ZnSe, uniaxial [111] strain of +1% | r²SCAN | elastic strain energy: 0.626 meV atom⁻¹ | uniaxial stress σ (positive in tension): 0.954 GPa
BN (P-6m2, no. 187), (0001) biaxial strain, ε = -1% | DFT-LDA | elastic strain energy: 6.302 meV atom⁻¹ | average in-plane stress (tensile positive): -11.95 GPa
Cd2STe (P-4m2), +1.5% biaxial strain in the (001) plane | GGA-PBE | elastic strain energy: 2.014 meV atom⁻¹ | average in-plane stress (tensile positive): 0.626 GPa
CuAu-ordered GaAlAs2 (P-4m2), -3.6% uniaxial strain along [001] | GFN1-xTB (tight binding) | elastic strain energy: 4.449 meV atom⁻¹ | uniaxial stress σ (positive in tension): -1.629 GPa
CdTe, (110) biaxial strain, ε = -1.5% | Stillinger-Weber (force field) | elastic strain energy: 2.705 meV atom⁻¹ | average in-plane stress (tensile positive): -0.847 GPa
tetragonal BaO2 (I4/mmm), -2.4% biaxial strain in the (001) plane | GGA-PBE | elastic strain energy: 11.61 meV atom⁻¹ | average in-plane stress (tensile positive): -4.619 GPa
beta-Sn (I41/amd), +2% biaxial strain in the (001) plane, other dimensions held | PET-MAD-S 1.6 (machine-learned potential) | elastic strain energy: 7.669 meV atom⁻¹ | average in-plane stress (tensile positive): 2.113 GPa
zinc-blende ZnO, (001) biaxial strain, ε = +1.2% | GGA-PBEsol | elastic strain energy: 0.950 meV atom⁻¹ | average in-plane stress (tensile positive): 1.121 GPa
GaBPSb (P3m1), +3% biaxial strain in the (0001) plane | r²SCAN | elastic strain energy: 23.92 meV atom⁻¹ | average in-plane stress (tensile positive): 6.307 GPa
α-quartz SiO2 (P3121), -2.4% biaxial strain in the (0001) plane | GGA-PBE | elastic strain energy: 4.253 meV atom⁻¹ | average in-plane stress (tensile positive): -2.285 GPa
NaCl-type CaSe, (001) biaxial strain, ε = +2.4% | SevenNet-0 (machine-learned potential) | elastic strain energy: 8.359 meV atom⁻¹ | average in-plane stress (tensile positive): 1.994 GPa
breithauptite (NiSb) (P63/mmc), -1.5% uniaxial strain along [0001] | SevenNet-l3i5 (machine-learned potential) | elastic strain energy: 1.490 meV atom⁻¹ | uniaxial stress σ (positive in tension): -1.835 GPa